Simulation summary

Calculations on AlTi2N in R-3m with HSEsol yield a density of states within about 0.2 eV of the Fermi level of 0.317 states/eV per atom and a mean Fermi velocity of 4.194 10⁵ m/s. Calculations on PdPt6Ti in P4/mmm (+2% biaxial strain in the (001) plane, other dimensions held) with r²SCAN yield a density of states within about 0.2 eV of the Fermi level of 0.912 states/eV per atom, an energy relative to the unstrained cell of 19.05 meV/atom and a mean in-plane stress, positive in tension of 9.514 GPa. With vdW-DF-cx, we obtain for PtAu2 in Immm a density of states within about 0.2 eV of the Fermi level of 0.415 states/eV per atom, a mean Fermi velocity of 7.652 10⁵ m/s, a Drude plasma energy (mean over directions) of 6.614 eV and a resistivity times mean free path, ρλ (mean over directions) of 9.801 10⁻¹⁶ Ω m². With SCAN+rVV10, we obtain for Zr3N2 in R-3m (at 4.5 GPa) (remark: doubtful: the average over energy may be far from the value at the Fermi level itself, and can even change the other way) a density of states within about 0.2 eV of the Fermi level of 0.436 states/eV per atom.